We ran DFT-LDA on a neutral Nb vacancy in monoclinic TiTaNbC3 (space group Cm) (+0.75% biaxial strain in the (10-10) plane, 24-atom supercell) and found that its mean radial displacement of the defect's first coordination shell (positive outward) is 0.042 angstrom and its max. displacement of host atoms is 0.060 angstrom.
We ran PBE+D3(BJ) on a neutral Ti antisite on the Te site (next to 3 Hf) in trigonal HfTiTe4 (space group P-3m1) (24-site supercell) and found that its mean radial displacement of the defect's first coordination shell (positive outward) is -0.154 angstrom and its max. displacement of host atoms is 0.213 angstrom.
We ran r²SCAN on a neutral Al vacancy (next to 1 Ir, 3 Mo and 6 Ru) in trigonal MoRu2Ir2Al4 (space group P3m1) (36-site supercell) and found that its mean radial displacement of the defect's first coordination shell (positive outward) is -0.246 angstrom and its max. displacement of host atoms is 1.150 angstrom.
When a neutral Be antisite on the Mg site in trigonal BeMgO2 (space group P3m1) (36-site supercell) is calculated with GGA-PBE, the mean radial displacement of the defect's first coordination shell (positive outward) is -0.212 angstrom and the max. displacement of host atoms is 0.217 angstrom.